DFT results

GeSiN2O (space group P21), (001)-oriented surface, 9.6-Å-thick slab | HSE06@PBE | calculated E_g 4.13 eV
wurtzite MgTe (space group P63mc), (10-10)-oriented surface, 12.0-Å-thick slab | r2SCAN meta-GGA (remark: doubtful: it includes the strain energy of another functional's geometry) | surface energy per unit area 0.35 J/m²
A15 Cr3Si, V(Si)^0, periodic cell with 32 atoms | DFT (PBE) | average outward displacement of the defect's nearest neighbors -0.054 Å | maximum host-atom displacement 0.054 Å
BaSi2 (space group P6/mmm), (11-20)-oriented surface, 16.4-Å-thick slab | DFT-LDA | N(E) within ~0.2 eV of E_F 0.429 states/eV per atom
CrPSe4 (space group C2/m), sheet, 1 monolayer | rev-vdW-DF2 | magnetic moment per atom 0.50 μB per atom
MgAg3, (100) film, around 8 angstroms thick, outermost magnesium swapped out for calcium | revPBE (remark: doubtful) | N(E) within ~0.2 eV of E_F 0.389 states/eV per atom
In3AlP4 (space group Amm2) | DFT-LDA | mean atomic volume 23.6 Å³/atom
W | EAM (force field) | bulk modulus B 308 GPa [measured: bulk modulus = 311 GPa (bcc)]
ordered AlP0.5As0.25Sb0.25 (space group R3m), (11-20)-oriented surface, 4.0-Å-thick slab | DFT (PBEsol) | calculated lowest direct band-gap energy E_dir 1.942 eV
InTe (space group P63/mmc), sheet, 1 monolayer | PBEsol+D3 | IP 5.26 eV
In2O3 (space group R3m), V(O)^0 (site 3 of 3), supercell size: 35 atoms, chemical potential limit: O-rich | r2SCAN meta-GGA | formation enthalpy 3.91 eV
PdTiMoSe6 (space group Cm), sheet, 1 monolayer | DFT-LDA (remark: doubtful) | N(E) within ~0.2 eV of E_F 0.181 states/eV per atom
CdAlInTe4 (space group I-4) | PET-OMat-S+D3(BJ) (machine-learned potential) | elastic tensor component C44 23.15 GPa | highest Gamma-point phonon wavenumber of the calculated cell 324.0 cm⁻¹ | energy of mixing ΔE_mix (reference states: CdIn2Te4 and CdAl2Te4, both in space group I-4) -4.825 meV atom⁻¹ | Poisson's ratio (Hill) 0.272 | longitudinal acoustic velocity (polycrystalline average) 3.128 km s⁻¹ | transverse wave speed c_T in a polycrystalline solid 1.752 km s⁻¹
RuCuAl4 (space group P4/nmm), Mn substituting for Ru, 1 in 4 | DFT (PBE) | substitutional energy 1.44 eV
TiMo2Co2Si3 (space group Cmcm) | SevenNet-l3i5 (machine-learned potential) | VRH shear modulus G 65.52 GPa | Young's modulus E in the Hill approximation 177.6 GPa | highest Gamma-point phonon wavenumber of the calculated cell 480.4 cm⁻¹
Si4GeC3 (space group P-43m), V(Ge)^0, 32 atoms per supercell, pure elements as reference | DFT (PBE) | formation enthalpy 1.07 eV